Simulation summary

Q: What does DFT (r2SCAN) give for tetragonal La4Sn2Sb (I-42d)?
A: The occupation n_5p per Sn atom is 3.0, the Sn 5p-band center vs. EF (occupied states) is -1.58 eV, the occupation n_5s per Sb atom is 1.5, the Sb 5s-band center vs. EF (occupied states) is -9.31 eV, the occupation n_5p per Sb atom is 3.7 and the Sb 5p-band center vs. EF (occupied states) is -2.59 eV.

Q: What does DFT (r2SCAN) give for tetragonal HfZr2Sn (P4/mmm)?
A: The mean interband ε″ (800–2500 nm) is 45.

Q: What does DFT (r2SCAN) give for Ta6Mo5Pt (Immm)?
A: The ε2^inter(3 eV) is 19 and the ε2^inter(5 eV) is 15.

Q: What does r2SCAN+rVV10 give for Ba2PtGaN (P21/m)?
A: The Bader partial charge averaged over Ba sites is 1.27 e, the Bader partial charge averaged over Pt sites is -1.45 e, the Bader partial charge averaged over Ga sites is 0.60 e and the Bader partial charge averaged over N sites is -1.69 e.